DFT results

Calculations on HfTaCo4 (P4/mmm) with r2SCAN yield a formation energy per atom of -0.1 eV per atom.
With r2SCANh, we obtain for orthorhombic strontium stannate (Pnma) a formation energy per atom of -2.5 eV per atom.
Calculations on LuPd2Al (P63/mmc) with r2SCAN yield a formation energy per atom of -0.9 eV per atom.
With r2SCAN, we obtain for Ti2CoAu2 (I4/mmm) a formation energy per atom of -0.4 eV per atom.
With r2SCAN+rVV10, we obtain for K2ZnSnSe4 (I-42m) a formation energy per atom of -1.0 eV per atom.
Calculations on La2O(CN2)2 (C2/m) with r2SCAN yield a formation energy per atom of -1.4 eV per atom.
With r2SCAN, we obtain for CsLi(N3)2 (P4/m) a formation energy per atom of -0.1 eV per atom.
With PBE, we obtain for SrCa (Pm-3m) a formation energy per atom of 0.0 eV per atom.
With r2SCAN, we obtain for HfNiSi (P-62m) a formation energy per atom of -0.8 eV per atom.
With r2SCAN+U, we obtain for Y2VO4(PO4) (I-4m2) a formation energy per atom of -3.3 eV per atom.
With r2SCAN+rVV10, we obtain for chloryl fluoride (Cc) a formation energy per atom of -0.3 eV per atom.
Calculations on L21 Co2HfSi with PBE yield a formation energy per atom of -0.6 eV per atom.
With r2SCAN, we obtain for Na4Sn3S8 (C2/c) a formation energy per atom of -0.9 eV per atom.
Calculations on antifluorite sodium oxide with PBE yield a formation energy per atom of -1.2 eV per atom. In the lab, Na2O (Fm-3m) shows a formation enthalpy of -99 kcal/mol (298 K).
With r2SCAN, we obtain for lithium metaphosphate (Aem2) a formation energy per atom of -2.4 eV per atom. In experiments on LiPO3 (monoclinic, P2/c), the formation enthalpy is -2.601 eV/atom (298 K).
With r2SCAN, we obtain for CrGeVAsO8 (Imm2) a formation energy per atom of -2.0 eV per atom.
With r2SCAN, we obtain for potassium aluminate (Cmce) a formation energy per atom of -2.8 eV per atom. Experimentally, KAlO2 (Pbca) has a formation enthalpy of -1141 kJ/mol (298 K).
With r2SCAN+rVV10, we obtain for Hf3Ni3Sb4 (I-43d) a formation energy per atom of -0.6 eV per atom.
With r2SCAN, we obtain for CeNiGe3 (Cmmm) a formation energy per atom of -0.6 eV per atom.
Calculations on monoclinic nickel diphosphide (C2/c) with r2SCAN yield a formation energy per atom of -0.4 eV per atom. In experiments on NiP2 (C2/c), the formation enthalpy is -30.9 kcal/mol (298 K).
With r2SCAN, we obtain for KTlBr2 (P4/mmm) a formation energy per atom of -1.5 eV per atom.
Calculations on Cs3MgH5 (I4/mcm) with PBE yield a formation energy per atom of -0.2 eV per atom.
Calculations on Li10Be2O7 (P-1) with PBE yield a formation energy per atom of -2.0 eV per atom.
Calculations on AgMnF3 (Pm-3m) with HSE06 yield a formation energy per atom of -2.1 eV per atom.